{"compound": "Au", "system": "(111) film, about 12 Å thick", "method": "PBE", "DOS within ~0.2 eV of E_F [states/eV per atom]": 0.308}
{"compound": "Pt2Ni3Cu", "space_group": "P2/m", "system": "(001) surface, 6.2 Å film", "method": "LDA", "DOS within ~0.2 eV of E_F [states/eV per atom]": 2.181}
{"compound": "In1 N2 Sc1", "system": "(11-20)-cut slab, thickness ≈ 8 Å, indexed as {110} in the underlying cubic cell, As substituted for the outermost N", "method": "PBEsol", "DOS within ~0.2 eV of E_F [states/eV per atom]": 0.368}
{"compound": "W2Ag", "space_group": "P-3m1", "method": "PBE", "DOS within ~0.2 eV of E_F [states/eV per atom]": 0.796, "average band velocity magnitude at E_F [10⁵ m/s]": 4.178}